First-principles data

crystal, symmetry, system, experimental value, theory, heat of formation [eV atom⁻¹]
LiMg2Si4N7, P21, -, -, HSE, -1.2
MgSeO3, P21/m, -, MgSeO3 (amorphous): formation enthalpy -892.22 kJ/mol (298 K), r²SCAN+rVV10, -1.8
Mn4AsPo2, I4/mmm, -, -, r²SCAN, -0.3
Sr2Ge, Fm-3m, -, -, r²SCAN, -0.6
CuMoO4, Pnma, -, CuMoO4 (P-1): formation enthalpy -225 kcal/mol (298 K), r²SCAN+U+rVV10, -1.5
AlGe3MoN5, P1, -, -, r²SCAN, -0.5
HfCo2Be, Fm-3m, -, -, r²SCAN, -0.2
TiSnO2, P2/m, -, -, r²SCAN+U+rVV10, -2.4
PdHg4, Im-3m, -, -, r²SCAN+rVV10, -0.1
Ca2GaSnN3, P4/nmm, -, -, r²SCAN, -0.5
CoHfS3, P4/mmm, -, -, r²SCAN+rVV10, -1.0
Ba4Tc3O12, R-3m, -, -, r²SCAN, -2.4
P12O25, P21/m, -, -, r²SCAN+rVV10, -2.0
IrMoO5, Cc, -, -, r²SCAN+rVV10, -1.6
AgMnSbO4F2, P-1, -, -, r²SCAN+U+rVV10, -1.7
Mg2HfO4, Imma, no spin, -, r²SCAN, -3.3
MoO2I2, C2/c, -, -, r²SCAN+D4, -1.2
CrNi2Ga2, P-3m1, -, -, r²SCAN, -0.2
MgAlSb, P4/nmm, -, -, r²SCAN+rVV10, 0.0
Ni2GaAlS5, R3m, -, -, r²SCAN+rVV10, -0.8
BaZn4O5, Cmmm, -, -, r²SCAN, -1.8
Cu2OsTaO6, R-3, -, -, r²SCAN+U, -1.6
Sc3NbN4, P-3m1, -, -, r²SCAN, -2.0
Ni3SnO5, C2/c, -, -, r²SCAN+U+rVV10, -1.4